Simulation summary

r²SCAN molecular dynamics run on a-HfO₂, initially bare, with O swapped for 2 F at 10.0 nm⁻², recoil ejection of HfF from the surface, Hf at z_top − 3.39 Å (z_top = highest atom), HfF kicked as one unit along the outward normal with its shared ligands, bonded to the surface via 3 Hf-O, 2 Hf-F and 1 F-Hf, A = 1.19 nm², T = 0 K, 18.36 eV recoil, single trajectory, fragment = kicked atoms + ligands that went with them − any that came off (remark: may be off, as the trajectory didn't conserve energy well; a learned potential made the glass) finished: surface-normal kinetic energy of the escaping fragment at 129.86 fs = 3.00 eV, surface-normal kinetic energy of the escaping fragment at 157.31 fs = 3.19 eV, surface-normal kinetic energy of the escaping fragment at 187.69 fs = 2.78 eV, surface-normal kinetic energy of the escaping fragment at 219.02 fs = 2.16 eV, surface-normal kinetic energy of the escaping fragment at 255.69 fs = 1.51 eV, surface-normal kinetic energy of the escaping fragment at 296.16 fs = 1.84 eV